{"formula": "LuPd2Sn", "sg": "Fm-3m, no. 225", "case": "+0.75% shear deformation between [001] and [110]", "xc": "HSE", "density of electronic states g(E) within roughly 0.2 eV on either side of the Fermi level [states/eV per atom]": 0.345, "average electron speed at the Fermi level [10⁵ m/s]": 7.318, "elastic strain energy [meV per atom]": 0.048, "shearing stress [GPa]": 0.240}
{"formula": "Mo2N", "sg": "I41/amd", "xc": "vdW-DF-cx", "density of electronic states g(E) within roughly 0.2 eV on either side of the Fermi level [states/eV per atom]": 0.698}
{"formula": "BaCu3O4", "sg": "Cmmm, no. 65", "case": "+4.5% [001] uniaxial strain, lateral dimensions fixed", "xc": "BEEF-vdW", "density of electronic states g(E) within roughly 0.2 eV on either side of the Fermi level [states/eV per atom]": 0.286, "spin polarization near the Fermi level [%]": 9.89, "maximum local spin moment [μ_B]": 0.313, "elastic strain energy [meV per atom]": 5.254, "tension-positive uniaxial stress [GPa]": 2.543}
{"formula": "ZrW2Si2", "sg": "P4/mbm, no. 127", "case": "cell parameters taken from ZrTa2Si2", "xc": "GGA-PBEsol", "density of electronic states g(E) within roughly 0.2 eV on either side of the Fermi level [states/eV per atom]": 0.646}
{"formula": "SrMn2Bi2", "sg": "P-3m1, no. 164", "case": "cell parameters taken from CaMn2Bi2", "xc": "GGA-PBEsol", "density of electronic states g(E) within roughly 0.2 eV on either side of the Fermi level [states/eV per atom]": 1.305, "spin polarization near the Fermi level [%]": -53.28, "maximum local spin moment [μ_B]": 3.745}
{"formula": "ordered Sn0.4Si0.6", "sg": "R-3m, no. 166", "xc": "PBEsol+SOC", "density of electronic states g(E) within roughly 0.2 eV on either side of the Fermi level [states/eV per atom]": 0.029}
{"formula": "L12 ZrAl3", "xc": "GGA-PBEsol", "density of electronic states g(E) within roughly 0.2 eV on either side of the Fermi level [states/eV per atom]": 0.459, "average electron speed at the Fermi level [10⁵ m/s]": 7.128, "polycrystalline shear modulus in the Voigt-Reuss-Hill approximation [GPa]": 71.22, "Hill-averaged Young's modulus [GPa]": 175.6, "elastic constant C11 [GPa]": 189.4, "elastic constant C12 [GPa]": 69.41, "experiment": "ZrAl3 (tetragonal, I4/mmm): Young's modulus 196 GPa"}
{"formula": "ordered Mg0.25Hg0.75O", "sg": "Cmmm, no. 65", "xc": "EV93", "density of electronic states g(E) within roughly 0.2 eV on either side of the Fermi level [states/eV per atom]": 0.117}
{"formula": "Ba2Au3Si", "sg": "Pmm2, no. 25", "xc": "BEEF-vdW", "density of electronic states g(E) within roughly 0.2 eV on either side of the Fermi level [states/eV per atom]": 0.566}
{"formula": "TiPdNiGa", "sg": "F-43m, no. 216", "xc": "r2SCAN+rVV10", "density of electronic states g(E) within roughly 0.2 eV on either side of the Fermi level [states/eV per atom]": 0.777, "average electron speed at the Fermi level [10⁵ m/s]": 3.188}
{"formula": "CdSnSe2", "sg": "P4/mmm, no. 123", "xc": "SCAN+rVV10", "density of electronic states g(E) within roughly 0.2 eV on either side of the Fermi level [states/eV per atom]": 0.165, "average electron speed at the Fermi level [10⁵ m/s]": 7.667}
{"formula": "Ta3Sn", "sg": "Pm-3n", "case": "-0.5% uniaxial strain along [111]", "xc": "HSE", "remark": "doubtful: the k-mesh, or the interpolation on it, may be too coarse", "density of electronic states g(E) within roughly 0.2 eV on either side of the Fermi level [states/eV per atom]": 0.822}
{"formula": "ordered Ag2PtIn0.5Al0.5", "sg": "P-6m2, no. 187", "xc": "SG4", "remark": "doubtful", "density of electronic states g(E) within roughly 0.2 eV on either side of the Fermi level [states/eV per atom]": 0.447}
{"formula": "ordered In0.25Ga0.75P0.5Sb0.5", "sg": "P3m1, no. 156", "case": "+3% equibiaxial strain in (0001), other strain components zero", "xc": "r²SCAN", "density of electronic states g(E) within roughly 0.2 eV on either side of the Fermi level [states/eV per atom]": 0.037, "elastic strain energy [meV per atom]": 20.85, "mean biaxial stress (tension positive) [GPa]": 4.011}
{"formula": "ordered Ba0.75Ca0.25", "sg": "P4/mmm, no. 123", "xc": "r2SCAN-L", "remark": "doubtful: the average over energy may be far from the value at the Fermi level itself, and can even change the other way", "density of electronic states g(E) within roughly 0.2 eV on either side of the Fermi level [states/eV per atom]": 1.553}
{"formula": "MnCo", "sg": "Pmma, no. 51", "case": "under 4 GPa pressure", "xc": "r²SCAN", "density of electronic states g(E) within roughly 0.2 eV on either side of the Fermi level [states/eV per atom]": 0.812, "average electron speed at the Fermi level [10⁵ m/s]": 3.179}
{"formula": "HfW2N", "sg": "Cmmm", "xc": "HSE03", "density of electronic states g(E) within roughly 0.2 eV on either side of the Fermi level [states/eV per atom]": 0.568, "average electron speed at the Fermi level [10⁵ m/s]": 3.834}
{"formula": "TaW2B6", "sg": "R-3m, no. 166", "case": "uniaxial strain ε = -1% along [11-20]", "xc": "DFT-LDA", "density of electronic states g(E) within roughly 0.2 eV on either side of the Fermi level [states/eV per atom]": 0.306}
{"formula": "ZnPb2SnTe4", "sg": "P2/m, no. 10", "xc": "WC", "density of electronic states g(E) within roughly 0.2 eV on either side of the Fermi level [states/eV per atom]": 0.175}
{"formula": "Ta2TiNi", "sg": "P4mm, no. 99", "case": "cell parameters taken from Zr2TiNi", "xc": "mBEEF", "density of electronic states g(E) within roughly 0.2 eV on either side of the Fermi level [states/eV per atom]": 0.796, "average electron speed at the Fermi level [10⁵ m/s]": 3.136}
{"formula": "fluorite-type CoSi2", "sg": "Fm-3m", "xc": "GW (G₀W₀@PBEsol)", "density of electronic states g(E) within roughly 0.2 eV on either side of the Fermi level [states/eV per atom]": 0.362, "average electron speed at the Fermi level [10⁵ m/s]": 6.917}
{"formula": "Nb7Au", "sg": "P4/mmm, no. 123", "xc": "LAK", "density of electronic states g(E) within roughly 0.2 eV on either side of the Fermi level [states/eV per atom]": 0.784}
{"formula": "Ba2CrO4", "sg": "I4/mmm, no. 139", "xc": "GGA-PBEsol", "density of electronic states g(E) within roughly 0.2 eV on either side of the Fermi level [states/eV per atom]": 0.438, "spin polarization near the Fermi level [%]": 98.51, "maximum local spin moment [μ_B]": 1.675}
{"formula": "ordered ZrCuAgIn0.5Al0.5", "sg": "P-4m2, no. 115", "case": "cell parameters taken from Zr2Pd2Ag2InAl", "xc": "HSE", "remark": "doubtful: the k-mesh, or the interpolation on it, may be too coarse", "density of electronic states g(E) within roughly 0.2 eV on either side of the Fermi level [states/eV per atom]": 0.326}
{"formula": "Ta2ZnC", "sg": "R3m", "xc": "r²SCAN", "density of electronic states g(E) within roughly 0.2 eV on either side of the Fermi level [states/eV per atom]": 0.342, "average electron speed at the Fermi level [10⁵ m/s]": 3.355}
{"formula": "YGa", "sg": "Cmcm", "case": "on the lattice of YSi", "xc": "DFT-LDA", "density of electronic states g(E) within roughly 0.2 eV on either side of the Fermi level [states/eV per atom]": 0.828, "average electron speed at the Fermi level [10⁵ m/s]": 3.028}
{"formula": "Au3Ag2", "sg": "C2/m", "case": "-2.4% biaxial strain in the (001) plane", "xc": "r²SCAN", "density of electronic states g(E) within roughly 0.2 eV on either side of the Fermi level [states/eV per atom]": 0.267, "mean biaxial stress (tension positive) [GPa]": -2.630}
{"formula": "RuPtGa2", "sg": "P4/mmm, no. 123", "xc": "HSE", "density of electronic states g(E) within roughly 0.2 eV on either side of the Fermi level [states/eV per atom]": 0.161, "average electron speed at the Fermi level [10⁵ m/s]": 8.341, "polycrystalline shear modulus in the Voigt-Reuss-Hill approximation [GPa]": 80.00, "Hill-averaged Young's modulus [GPa]": 213.7, "elastic constant C11 [GPa]": 323.5, "elastic constant C12 [GPa]": 162.8}
{"formula": "InAl2BSb4", "sg": "Amm2, no. 38", "xc": "DFT-LDA", "density of electronic states g(E) within roughly 0.2 eV on either side of the Fermi level [states/eV per atom]": 0.055}
{"formula": "ordered Ca3In0.5Ga0.5O", "sg": "Fm-3m, no. 225", "case": "under 1 GPa pressure", "xc": "PBEsol+D3(BJ)", "density of electronic states g(E) within roughly 0.2 eV on either side of the Fermi level [states/eV per atom]": 0.739}
{"formula": "Y2RuFeZn", "sg": "Imm2, no. 44", "xc": "r2SCAN+rVV10", "density of electronic states g(E) within roughly 0.2 eV on either side of the Fermi level [states/eV per atom]": 0.643, "spin polarization near the Fermi level [%]": -7.46, "maximum local spin moment [μ_B]": 2.570}
{"formula": "Cr3N", "sg": "P6322, no. 182", "xc": "GAM", "density of electronic states g(E) within roughly 0.2 eV on either side of the Fermi level [states/eV per atom]": 1.018}